Calculated properties

With HSE06 hybrid DFT, we obtain for neutral Vac(Mg) (site 2 of 2) in Mg2AlBiO6 (R3) (40-atom cell, from the pure elements) (remark: doubtful: it includes the strain energy of another functional's geometry) a formation energy of 9.82 eV. With MS0, we obtain for YCu2Ga2 (Fmmm) an atomic volume of 16.7 Å³ per atom.